Calculated properties

Q: What does HSE06 give for an yttrium monovacancy in cubic Y2O3 (Ia-3, #206) (charge +1, spin 1, on the Y site with 6 O at a mean 2.28 Å, about C1 symmetry, nucleus: Y with 6 O at 2.17 to 2.40 Å, 2.4 Å from the atom with the most spin) (remark: the state is in doubt; the isotropic part lacks core polarization)?
A: The ⁸⁹Y Fermi contact coupling a_iso is 1.83 MHz and the ⁸⁹Y uniaxial hyperfine constant (A∥ − a_iso)/2 is -0.30 MHz.

Q: What does DD-PBE0 on HSE06 geometries give for an yttrium atom occupying an indium lattice site in cubic In2O3 (charge +1, spin 1/2, on the In site with 6 O at a mean 2.19 Å, about C2 symmetry, nucleus: Y with 6 O at 2.19 to 2.30 Å, part of the defect, 3.69 Å from the atom with the most spin) (remark: the isotropic part lacks core polarization)?
A: The ⁸⁹Y Fermi contact coupling a_iso is 0.09 MHz and the ⁸⁹Y uniaxial hyperfine constant (A∥ − a_iso)/2 is 0.06 MHz.

Task: estimate the r²SCAN on HSE06 geometries result for Y on Hf's site in monoclinic HfO2 (P21/c) (charge 0, spin 1/2, about C1 symmetry, nucleus: Y with 7 O at 2.16 to 2.37 Å, part of the defect, 2.37 Å from the atom with the most spin) (remark: a lower, rearranged state exists; the isotropic part lacks core polarization).
Answer: ⁸⁹Y Fermi contact coupling a_iso 2.92 MHz and ⁸⁹Y uniaxial hyperfine constant (A∥ − a_iso)/2 -0.07 MHz

Task: estimate the r²SCAN on HSE06 geometries result for an interstitial yttrium atom in Si-I (charge +1, spin 1, about C3v symmetry, nucleus: Y with 10 Si at 2.56 to 2.87 Å, part of the defect and with the most spin) (remark: hardly checked against measurements for such a metal; the ground state is unsure; the orbital term is left out, and may be large; the isotropic part lacks core polarization).
Answer: ⁸⁹Y Fermi contact coupling a_iso -1.26 MHz and ⁸⁹Y uniaxial hyperfine constant (A∥ − a_iso)/2 0.49 MHz

Q: What does r²SCAN on HSE06 geometries give for an yttrium atom occupying a titanium lattice site in anatase (TiO2) (charge +1, spin 1, about D2d symmetry, nucleus: Y with 6 O at 2.14 to 2.33 Å, part of the defect, 2.33 Å from the atom with the most spin) (remark: a lower, rearranged state exists; the isotropic part lacks core polarization)?
A: The ⁸⁹Y Fermi contact coupling a_iso is 5.24 MHz and the ⁸⁹Y uniaxial hyperfine constant (A∥ − a_iso)/2 is 0.36 MHz.